Computed values

Mo4ThRb4O16 (space group C2/c), Nb substituting for Mo (NbMo), on the 8f position with (x, y, z) = (0.05, 0.25, 0.47); r2SCAN with HSE06 band edges (remark: further charges may be stable); transition level above valence band (+1/-1): 1.39 eV; transition level below conduction band (+1/-1): 3.76 eV
Ca4BiNTe (space group Cmcm), (101) surface, ending in Ca4BiNTe over Ca4BiNTe, from the bulk band edges; DFT-HSE06; electron affinity: 2.43 eV